{"formula": "LaAuTe", "sg": "Pnma, No. 62", "xc": "r2SCAN meta-GGA", "remark": "the crystal is unstable", "energy required to release solid Te [eV atom⁻¹]": 1.26}
{"formula": "ThGeTe", "sg": "Pnma, No. 62", "xc": "r2SCAN meta-GGA", "remark": "the crystal is unstable", "energy required to release solid Te [eV atom⁻¹]": 1.45}
{"formula": "Pd₃Te₄", "sg": "R-3m, No. 166", "case": "species: Te", "xc": "r2SCAN+rVV10", "energy required to release solid Te [eV atom⁻¹]": 0.30, "mass of tellurium liberated in step 1 relative to initial sample mass [%]": 30.8}